Simulation summary

According to B3LYP, gold(III) chloride (P2_1/c) (at 8 GPa) has a theoretical electronic band gap of 2.52 eV.

According to DFT-HSE06, SnAl2BaO6 (R-3) has a theoretical direct band gap of 5.623 eV and a hole eff. mass (directional harmonic avg.) of 1.558 mₑ.

According to PET-MAD-S 1.6+D3(BJ) (machine-learned potential), sodium bismuth sulfide (Pmmn) has a volume of 23.3 A^3/atom.

At the MACE-MPA-0 (machine-learned potential) level, ordered InAlAs0.5P2.5 (I-4m2) (remark: doubtful: it relaxed to a cell whose proportions differ from the given one's by over 8%; without LO-TO splitting) shows a highest Γ-point phonon frequency of 398 cm^-1.

According to DFT-r2SCAN, Mo4W5Ta (P4/mmm) (-1.5% biaxial strain in the (001) plane) has a total energy per atom referenced to zero strain of 12.06 meV/atom and a mean in-plane stress σ∥ (positive = tensile) of -8.358 GPa.

According to TPSS, Ag2P2S7 (C2/m) (remark: doubtful: it includes the strain energy of another functional's geometry) has a formation energy per atom of 0.13 eV atom⁻¹.

According to OFR2, CoTa7 (Pm-3) has a density of states within about 0.2 eV of the Fermi energy of 0.971 states/eV per atom.

At the GAM level, VSnF5 (Immm) (spins ferromagnetic) shows a total magnetic moment per atom of 0.29 Bohr magnetons per atom.